First-principles data

| compound | space group | theory | energy of formation [eV/atom] |
|---|---|---|---|
| ScSbS3 | Pnma, no. 62 | r²SCAN+rVV10 | -1.3 |
| Zn16Si15CAs16P16 | C2, no. 5 | r²SCANh | -0.3 |
| FeSiAsO6 | P-31c | HSE06 | -1.9 |
| Fe3Zn | Cmmm, no. 65 | r2SCAN | 0.0 |